HSE06 gives a Si atom (bonded to 3 Si at 2.33 Å; 2.8 Å from the defect's centre; 8.5 Å into the Si from the other interface) at a Si vacancy (charge +1; spin moment 1 μB; 7.6 Å into the Si from the interface) in a stack of SiO2 on Si(001) with in-plane εxx = εyy = +1.5% (tensile) (remark: one small model of the interface) a q_Si (IAO, ground state) of 0.17 e.